First-principles data

HSE06-D3(BJ)//r²SCAN+rVV10 with a ωB97M-V cluster correction predicts that the etch step (*Ge)(*GeH)2GeH + H2O(g) + H2O(g) → (*Ge)(*GeH)2Ge(OH) + H2(g) + H2O(g) (H2O replacing H, with a second H2O as the proton's relay) on Ge(110) with a monolayer of H (one on each outermost Ge atom) (computational cell spanning 1.36 nm² in the surface plane) (remark: r2SCAN+rVV10 missed its lab check on barriers) has an Ea (from the adsorbed state) of 2.03 eV, a transition-state energy relative to the separated reactants of 1.57 eV and an energy barrier for the back reaction from the adsorbed product complex of 1.94 eV. rev-vdW-DF2//r²SCAN+rVV10 gives the etch step (*Ge)(*Si)SiCl2 + HCl(g) → (*Si)SiCl3 + *GeH (HCl breaking the Si-Ge back bond; once the site has reacted with 1 Cl2) on Si0.5Ge0.5(100) 2×1 with a single Cl bonded to each dimer atom (simulation cell with a 1.22 nm² cross-section parallel to the surface) (remark: r2SCAN+rVV10 missed its lab check on barriers; a lower path may exist; includes the strain of a crowded layer; one random arrangement of the alloy) an Ea from the adsorbed state of 1.64 eV, a transition-state energy relative to the separated reactants of 1.47 eV and an overall activation barrier (maximum energy increase from any state to a subsequent one) of 1.64 eV.